Relaxed structures from a DFT study of interstitial H in amorphous Ga-Sn-Zn oxide (Ga:Sn:Zn = 1:2:4)

They can include metastable forms and reference structures, such as a clean host or a free molecule. Learned potentials proposed many of the starting structures, and made any amorphous part.

A periodic cell (Ga10HO95Sn20Zn40, charge -1), relaxed in HSE06:
166
Lattice="12.7507 0 0 0 12.7507 0 0 0 12.7507" pbc="T T T"
O 4.373 11.995 0.057
Sn 9.238 6.717 0.243
O 7.279 6.639 0.281
Zn 0.854 8.772 0.296
O 4.01 7.085 0.392
Ga 3.796 0.901 0.608
O 0.182 2.057 0.597
Zn 8.614 0.677 0.809
Ga 5.674 10.856 0.812
O 10.091 2.031 0.867
O 2.455 4.135 0.9
O 10.956 7.554 0.903
O 2.269 9.967 0.893
Zn 10.972 11.049 0.913
Zn 0.795 0.229 0.995
Sn 4.118 5.209 1.033
O 10.063 4.994 1.071
Zn 6.585 3.17 1.258
Sn 12.045 5.83 1.322
O 5.104 1.81 1.449
O 7.313 9.481 1.368
Zn 3.497 8.553 1.475
O 0.806 7.134 1.63
O 6.783 12.068 1.674
O 2.487 0.438 1.844
O 12.435 11.739 1.932
Zn 6.918 7.582 2.012
Zn 11.663 2.482 2.062
O 5.711 4.624 2.062
O 4.705 9.996 2.101
O 7.62 1.803 2.177
O 9.988 9.91 2.313
O 8.803 7.042 2.41
O 12.536 4.255 2.524
Zn 3.132 11.252 2.498
O 9.357 12.539 2.47
Sn 8.247 10.882 2.551
Zn 1.819 4.343 2.844
Zn 9.203 5.155 2.943
O 3.426 5.504 2.889
Sn 5.973 0.788 3.013
Sn 10.406 8.148 3.077
O 12.34 8.904 3.312
O 11.087 6.216 3.355
O 3.014 8.226 3.351
Ga 12.734 10.782 3.453
Sn 1.174 7.675 3.583
O 4.378 12.524 3.554
Zn 2.929 1.093 3.734
Sn 8.967 1.532 3.736
O 10.982 1.861 3.713
O 5.992 7.596 3.693
O 8.64 3.62 3.821
Zn 4.681 4.048 3.776
Zn 5.601 9.577 3.796
O 1.809 10.794 3.921
Zn 4.206 6.849 4.005
O 2.779 3.133 4.073
O 7.365 10.307 4.177
O 5.501 2.336 4.275
O 1.05 5.848 4.296
O 7.393 0.363 4.427
Sn 12.054 5.009 4.69
O 9.896 8.543 4.973
O 11.88 11.312 4.956
O 1.843 0.993 5.338
O 4.89 5.471 5.293
O 4.459 9.827 5.319
O 0.136 3.308 5.364
Zn 6.613 6.73 5.382
Ga 11.183 2.243 5.54
O 1.415 8.37 5.514
Zn 8.485 4.161 5.693
O 8.424 6.203 5.75
Sn 2.533 10.005 5.692
Zn 7.439 11.604 5.663
O 9.431 1.506 5.766
O 10.544 4.053 5.761
Zn 0.478 12.46 5.816
Zn 10.656 10.194 5.9
Sn 2.045 2.865 5.957
Ga 5.715 2.187 6.079
O 11.733 6.273 6.278
O 6.944 3.451 6.61
Sn 9.869 7.347 6.629
O 11.807 0.813 6.691
O 4.048 2.959 6.7
O 1.599 11.28 6.826
Ga 4.197 4.845 6.869
Zn 0.308 7.602 6.858
O 5.696 7.642 6.893
O 9.143 11.104 6.853
Ga 5.192 9.452 7.035
Zn 9.801 0.147 7.116
O 5.774 0.713 7.132
O 11.363 8.765 7.137
O 6.571 10.646 7.079
O 2.317 4.801 7.15
Zn 11.2 4.748 7.634
O 3.437 9.586 7.66
O 1.174 2.548 7.82
Ga 12.434 1.552 8.239
O 9.838 6.003 8.202
O 8.822 8.373 8.203
Ga 7.928 10.054 8.202
O 11.168 2.899 8.306
O 5.266 5.183 8.342
H 3.693 2.836 8.51
Zn 6.682 3.731 8.478
O 1.026 7.712 8.641
Zn 2.456 11.251 8.581
Sn 5.811 7.081 8.814
Zn 12.056 9.298 8.822
Sn 5.307 0.443 9.003
Sn 1.585 4.159 9.003
O 6.305 9.048 9.024
O 3.255 0.261 9.106
O 9.825 0.59 9.091
O 12.478 5.104 9.247
Ga 9.795 2.414 9.388
O 3.257 3.031 9.363
Zn 2.521 8.768 9.382
O 0.372 0.401 9.477
O 8.229 3.231 9.461
O 0.846 10.337 9.466
O 5.74 2.32 9.791
Sn 9.229 7.042 9.778
O 8.114 11.019 9.774
O 10.957 10.648 9.94
O 7.281 6.346 9.951
O 4.272 7.631 9.956
O 11.365 7.729 10.147
O 2.099 5.535 10.325
Sn 0.431 6.757 10.309
O 3.37 10.314 10.346
Sn 2.053 1.191 10.406
Zn 5.074 9.512 10.423
O 0.975 2.883 10.597
Sn 9.591 12.026 10.652
Zn 11.307 4.625 10.835
Sn 12.68 11.476 10.78
Zn 6.641 11.913 10.761
Zn 7.375 2.214 10.907
O 10.482 2.929 11.049
Zn 4.432 3.241 10.955
O 9.679 5.705 11.246
Zn 3.322 6.704 11.36
O 1.56 7.895 11.441
O 9.073 8.242 11.495
Zn 10.812 9.181 11.451
O 8.073 0.48 11.579
O 11.277 12.672 11.619
Zn 6.704 5.381 11.668
O 3.359 1.804 11.806
O 6.204 10.33 11.828
O 1.467 12.429 11.761
O 4.805 4.86 11.852
Zn 2.882 10.925 12.075
Zn 11.448 1.707 12.187
O 12.586 5.292 12.186
O 7.442 3.594 12.302
Zn 7.96 9.624 12.263
O 12.287 10.072 12.306
Zn 1.158 3.586 12.424
O 9.428 10.93 12.403
Zn 9.34 3.531 12.667
